RPBE//rev-vdW-DF2 run on N₂H₄(ads) → NH₂NH(ads) + H(ads) on Ru(101̄5) with 1.2 nm⁻² of preadsorbed 2,3-dimethylbutadiene, 1.69 nm² cell, dmbd: 2,3-dimethylbutadiene (remark: any barrier to entering the layer is left out) finished: transition-state energy relative to the gas-phase reactant = -0.24 eV
RPBE//rev-vdW-DF2 run on reaction MoH2Cp2* → MoH2(Cp)* + (Cp)* on Mo(321) precovered with 6.6 CO per nm², 1.67 nm² cell (remark: the barrier may be too high, as the path starts above the reactants' lowest state) finished: transition-state energy relative to the gas-phase reactant = -0.29 eV, coverage-induced shift of the transition-state energy from its clean-surface value, both relative to the gas phase = 1.96 eV